{"formula": "Pt₂Sn₃", "sg": "P6₃/mmc", "case": "neutral B at an interstitial site, 30-atom cell, Sn-rich growth conditions", "xc": "DFT (PBE)", "remark": "doubtful: it includes the strain energy of another functional's geometry", "defect formation energy [eV]": 2.8}
{"formula": "NaLi₅MnCl₈", "sg": "Immm", "xc": "MACE-MPA-0 (machine-learned potential)", "shear modulus (Hill average) [GPa]": 16.57, "Young's modulus (Hill average) [GPa]": 41.87, "highest zone-centre vibration of the computed cell [cm⁻¹]": 358.4, "energy of mixing from Na6MnCl8 and Li6MnCl8 in the Fm-3m structure [meV/atom]": 8.438, "Poisson's ratio (Hill average)": 0.263, "longitudinal speed of sound in a polycrystal [km/s]": 4.810}